Q: What does PBEsol give for Hf3Pt4 (space group I4/mmm)?
A: The density of states within about 0.2 eV of the Fermi energy is 0.645 states/eV per atom.

Q: What does r2SCAN give for Ga3PBi2 (space group P4/mmm)?
A: The density of states within about 0.2 eV of the Fermi energy is 0.429 states/eV per atom.

Task: estimate the r2SCAN result for Fe2PtAu3Ir2 (space group Pmmm) (+1.6% biaxial strain in the (010) plane, other dimensions held).
Answer: density of states within about 0.2 eV of the Fermi energy 0.691 states/eV per atom, near-E_F spin polarization -48.93 % and largest atomic spin magnetic moment 3.469 μ_B

Q: What does vdW-DF-cx give for Al1 As2 Ga3 N2 (space group Pm, no. 6) (+2% biaxial strain in the (001) plane, other dimensions held)?
A: The density of states within about 0.2 eV of the Fermi energy is 0.029 states/eV per atom.

Q: What does LDA give for CrB₂ (chromium diboride) (space group R3̄m, no. 166)?
A: The density of states within about 0.2 eV of the Fermi energy is 0.397 states/eV per atom.

Task: estimate the LDA result for Pd3In2Sn3 (space group R-3m).
Answer: density of states within about 0.2 eV of the Fermi energy 0.349 states/eV per atom

Task: estimate the PBEsol result for Al2 Ir1 Mg4 Pt1 (space group P6̄m2, no. 187) (at 4 GPa).
Answer: density of states within about 0.2 eV of the Fermi energy 0.441 states/eV per atom

Task: estimate the r2SCAN-L result for Ge1 Ir1 La2 (space group P2₁/m, no. 11).
Answer: density of states within about 0.2 eV of the Fermi energy 0.873 states/eV per atom